DFT results

According to HSE06-D3(BJ) on r²SCAN+rVV10 geometries, a parallel bilayer of GaSe-type AlTe on InSe in AbbA AbbA stacking (atomic planes listed from the bottom, A/B/C for anions, layers strained to share one in-plane unit cell) (remark: not checked against measurements; sensitive to the layer spacing, which this method didn't relax) has a stacking energy relative to AbbA BccB of 135.72 meV per unit cell.